Task: estimate the transition-state theory on RPBE//r2SCAN+rVV10 result for the ligand transfer F* + B(CH3)3 → CH3* + BF(CH3)2, which hands CH3 to a top Si atom (originally bonded to 3 O and 1 F) on α-cristobalite SiO$_2$(101) with an F coverage of 4.9 nm⁻² (1.63 nm² surface cell) (remark: r2SCAN+rVV10 missed its lab check on barriers).
Answer: base-10 logarithm of the forward rate per unoccupied site in s⁻¹, from the gas at 1 Torr, 150 °C -28.9, base-10 logarithm of the forward rate per unoccupied site in s⁻¹, from the gas at 1 Torr, 250 °C -23.5 and base-10 logarithm of the forward rate per unoccupied site in s⁻¹, from the gas at 1 Torr, 350 °C -19.9